Formula  System  Functional  Remark  Result
the reaction Zr(N(CH3)2)2(Cp)* → Zr(N(CH3)2)2* + (Cp)* on Al-terminated D023-ZrAl3(110)  -  rev-vdW-DF2  this method missed its lab check; the saddle has no imaginary mode on a rigid slab  E$_{a}$ from the adsorbed reactant 2.33 eV
atom of manganese replacing aluminum at the coincidence interface joining the (111) face of Al$_{3}$Sc to the (0001) face of titanium  one solute atom per 0.87 nm², with Ti strained -1.6% and -1.6% to fit a 1:4 surface-cell match at 0° rotation  DFT-PBEsol  not checked against measurements; an idealized interface, with no sites tried inside the Ti  minimum segregation energy over all sites, relative to a substitutional site in bulk Al$_{3}$Sc (negative if bound) 0.16 eV
one Br atom on free-standing monolayer h-BN with a four-atom hole (one N and its three neighbours)  at the transition state for passing through  r²SCAN+rVV10  bonds of the sheet break open; the top is no saddle, but the path's highest minimum  separation from the middle plane of the host sheet 1.12 Å; Bader effective charge of Br 0.39 e; Br magnetic moment integrated in the PAW sphere 0.18 Bohr magnetons; nearest-neighbor distance from guest Br to sheet N 1.85 Å; greatest distance by which a membrane atom is displaced 0.81 Å; E$_{def}$(sheet) 0.33 eV
cleavage of the Al–P bond by aqueous OH⁻ in the AlCl2(H2O)-PH2 cluster model of AlP  explicit solvation by 3 extra waters, 1 molar etchant, hydrolytic mechanism  r²SCAN-D4/SMD//B3LYP-D4  this method missed its lab check; the change with temperature is unreliable; a lower path may exist; the metal has fewer neighbors than in many solids, so may react far more easily than its film; the metal may hold too few waters; ωB97M-V's barriers on metals are below measured ones  log10 of the pseudo-first-order Eyring rate constant per bond in s⁻¹ at 80 °C and 1 mol/L etchant 6.2
SnSSe (S-Sn-Se from the top) on SnSe$_{2}$ in the AbC BcA stacking  stacking written from the bottom layer up, anion sites capitalized, lattice mismatch fully accommodated by strain  DFT (LDA)  not checked against measurements  stacking energy relative to AbC AbC 39.74 meV per unit cell; interlayer distance between facing atomic planes 2.993 Å; electrostatic potential jump from the vacuum below to the vacuum above -295.4 mV; interlayer shear mode frequency in the rigid-layer approximation 13.5 cm⁻¹; rigid-layer LBM frequency 27.5 cm⁻¹
pristine monoclinic HfO$_{2}$(001)  C atom (bonded to 2 C and F) of intact adsorbed hexafluorobutadiene, adsorbed at a surface density of 0.95 × 10¹⁴ per cm²  PBEsol ΔSCF on r²SCAN+rVV10 geometries  not checked against measurements; the surface is metastable, as it has a lower form; at best metastable, as a reacted form is lower; a bond of the surface opens  C 1s binding energy shift with respect to C bonded to 2 C and F in the free C$_{4}$F$_{6}$ molecule -1.35 eV
single-silanol-terminated (101) surface of α-cristobalite SiO$_{2}$ with a hydroxyl density of 4.9 nm⁻²  etch step (*CH2)SiF(CH3)2 + HCl(g) → *CH3 + SiClF(CH3)2(g) (HCl breaking the last Si-C back bond), in-plane cell area of 1.63 nm²  transition-state theory on HSE06-D3(BJ)//r²SCAN+rVV10 with a ωB97M-V cluster correction  r2SCAN+rVV10 missed its lab check on barriers  log₁₀ of the barrier-crossing rate (s⁻¹ per free site) from the gas phase at 25 °C and 1 Torr -24.0; log₁₀ of the barrier-crossing rate (s⁻¹ per free site) from the gas phase at 250 °C and 1 Torr -12.7; log₁₀ of the barrier-crossing rate (s⁻¹ per free site) from the gas phase at 600 °C and 1 Torr -6.6; log10 of the rate constant in s⁻¹ for reaction from the adsorbed state at 25 °C -20.3; log10 of the rate constant in s⁻¹ for reaction from the adsorbed state at 250 °C -6.4; log10 of the rate constant in s⁻¹ for reaction from the adsorbed state at 600 °C 1.0
Mo(CO)6 adsorbed on bare In0.5Ga0.5As(110)  coverage 0.69 per nm², intact  r²SCAN+rVV10  the alloy is an ordered stand-in  adsorbate net charge from Bader analysis -0.07 e; E$_{vac}$(after adsorption) − E$_{vac}$(before adsorption) -0.29 eV
charge-compensated In-doped HfO$_{2}$, space group Pbcn (No. 60), 6.25% cation-site doping, 1.56% of O sites vacant  on a (001) polar-phase template at 0% epitaxial strain, in its own energetically favored orientation, one Hf$_{30}$In$_{2}$O$_{63}$ quasirandom configuration  DFT-PBEsol  not checked against measurements  film energy relative to the polar orthorhombic phase (Pca2_1) film 83.3 meV per formula unit
conversion of adsorbed HCOOH to adsorbed COOH plus adsorbed hydrogen on Ru(10$\bar{1}$5) covered beforehand by 1.2 DMBD per nm²  1.69 nm² cell, dmbd: 2,3-dimethylbutadiene  rev-vdW-DF2  this method missed its lab check on clean surfaces' barriers  activation barrier for the back reaction starting from separately adsorbed products 1.09 eV
hydroxylated w-ZnO(10$\bar{1}$0), 3.0 OH_t + 3.0 OH_b + 3.0 H$_{2}$O per nm²  surface O atom (bonded to H and Zn, and to Hf of the adsorbate; accepting an H bond from O; 0.1 Å above the adsorbate-free surface's top heavy atom) beside the adsorbed product of the step O-H* + Hf(NMe2)4 → O-Hf(NMe2)3* + HNMe2, adsorbed at a surface density of 0.75 × 10¹⁴ per cm²  r²SCAN ΔSCF on r²SCAN+rVV10 geometries  its lab check passed, but had no case like this; the product may have lower forms  binding energy E$_{b}$ of the oxygen 1s level with respect to the vacuum level of the surface without adsorbates (calibrated to one measured line) 536.64 eV; XPS chemical shift of O 1s from the substrate component 1.69 eV; O 1s core-level shift excluding final-state screening, relative to the same line of the substrate 0.56 eV; final-state term of ΔE$_{B}$(O 1s) relative to the substrate peak 1.13 eV
monoclinic gallium sesquioxide  $\mathrm{Zn_{Ga}}$, Ga site with 4 O ligands, mean bond length 1.84 Å, net spin moment 1 μB when the charge is 0 and 0 μB when it is -1, metastable geometry at charge -1  DFT-r2SCAN  from an extrapolated curve; such values missed their lab check  reorganisation energy λ for q = 0, starting at the q = -1 equilibrium geometry 0.46 eV; S (q = 0, from the q = -1 geometry) 8.1
gaseous SiHFClI  name: chlorofluoroiodosilane  binary-encounter-Bethe (BEB) theory on G0W0 levels//ωB97X-D3(BJ)  not checked against measurements  ionization rate constant K$_{iz}$ for Maxwellian electrons at T$_{e}$ = 2 eV 3.1e-16 m³/s; ionization rate constant K$_{iz}$ for Maxwellian electrons at T$_{e}$ = 3 eV 2.7e-15 m³/s; ionization rate constant K$_{iz}$ for Maxwellian electrons at T$_{e}$ = 5 eV 1.8e-14 m³/s; ionization rate constant K$_{iz}$ for Maxwellian electrons at T$_{e}$ = 10 eV 9.1e-14 m³/s
the reaction CCCHCHO* + O* → CCCHCO* + OH* on Ir(100)  -  rev-vdW-DF2  not checked against measurements  reaction energy relative to isolated adsorbed species, without coadsorbate interactions -0.27 eV
Pt(111)/wz-AlN(0001)/Pt(111) heterostructure under short-circuit conditions  8 cation planes thick, fcc Pt strained to fit the film, abrupt single-domain model, with 1/3 N added for each outermost cation at its top interface, polarized away from the top interface  r²SCAN+rVV10  not checked against measurements; an electrode reconstructed; an electrode reconstructed in the reference capacitor; includes any change in the interface's reconstruction  nitrogen addition energy measured from the stoichiometric interface, with an uncorrected N$_{2}$ reference at 0 K 1.12 eV per N added
gallium mononitride  $\mathrm{Au_{Ga}}$, charge +1, spin 3/2, about C3v symmetry, nucleus: N with 4 Ga at 1.93 to 1.96 Å, 4.93 Å from the atom with the most spin, mean of 6 alike  DFT-HSE06  -  a$_{iso}$(¹⁴N) 1.00 MHz; dipolar hyperfine coupling T of ¹⁴N (A∥ = A$_{iso}$ + 2T) 0.54 MHz; ¹⁴N nuclear quadrupole coupling constant 0.14 MHz; asymmetry of the EFG tensor 0.44; Voronoi atomic spin population ρ 0.028 electrons; N$_{s}$↑ − N$_{s}$↓ in the atom's PAW sphere 0.001 electrons